Simulation summary

formula & system & functional & remark & minimum optical phonon frequency ω$_{min}$ at the Γ point (imaginary modes negative) [cm-1] \\
\hline
monoclinic Ge$_2$In$_2$O$_7$ & uniaxially strained by +1% along [001] & PBEsol & doubtful & -64.90 \\